At the r2SCAN+rVV10 level, C₈H₁₃ClN₂O₄Pd (#11) shows a H–C nearest-neighbor distance of 1.08 angstrom, a N–C nearest-neighbor distance of 1.15 angstrom, a closest C–C contact distance of 1.42 angstrom, an O–Cl nearest-neighbor distance of 1.45 angstrom and a N–Pd nearest-neighbor distance of 2.05 angstrom.